Simulation summary

Crystal; Space group; Case; Functional; Remark; Formation enthalpy [eV]
ordered Mg0.5Zn0.5O; Cm; neutral magnesium vacancy defect (Vac_Mg) (site 1 of 3), 24-atom supercell, elemental reference states; DFT-PBEsol; -; 8.31
Al5N2P2As; R3m; neutral copper interstitial (Cu_i), 30-atom supercell, elemental reference states; PET-OMat-S (machine-learned potential); -; 0.84
InAl3N4; P3m1; neutral In vacancy, 32-atom cell, from the pure elements; DFT-r2SCAN; doubtful; 5.44
Ga2CaP2; P63/mmc; neutral antisite gallium on the phosphorus sublattice (Ga_P), 30-atom supercell, elemental reference states; DFT-PBE; -; 2.02
HfSiC2; P3m1; neutral antisite silicon on the carbon sublattice (Si_C) (next to 1 Hf and 3 Si), 32-atom supercell, elemental reference states; DFT-PBEsol; doubtful: it includes the strain energy of another functional's geometry; 1.35
ordered W0.25Mo0.75Te2; Pmm2; neutral antisite molybdenum on the tellurium sublattice (Mo_Te) (site 3 of 4), 24-atom supercell, elemental reference states; PET-OMat-S (machine-learned potential); doubtful: it includes the strain energy of another functional's geometry; 4.00
ordered Mg0.2Zn0.8Te; Cm; neutral zinc vacancy defect (Vac_Zn) (site 3 of 4), 30-atom supercell, elemental reference states; DFT-PBEsol; doubtful; 2.31
Co2VTiSi2; Pmn21; neutral antisite silicon on the cobalt sublattice (Si_Co) (site 2 of 2), 24-atom supercell, elemental reference states; DFT-r2SCAN; -; 0.62
Nb2TaN3; R32; neutral niobium vacancy defect (Vac_Nb), -1% biaxial (0001) strain, 24-atom supercell, elemental reference states; SevenNet-l3i5+D3(BJ) (machine-learned potential); -; 3.83
PtNiCuAl2; P3m1; neutral Cu vacancy, 30-atom cell, from the pure elements; SevenNet-l3i5 (machine-learned potential); -; 0.94
ordered SnS1.5Te0.5; P3m1; neutral tin vacancy defect (Vac_Sn) (next to 6 S), 24-atom supercell, elemental reference states; rev-vdW-DF2; doubtful: the cell, or its vacuum, may be too small for this result; 2.65
HfZrN2; P4/mmm; neutral Hf vacancy, under +1% of biaxial strain in the (001) plane, 32-atom cell, from the pure elements; DFT-PBEsol; doubtful; 2.94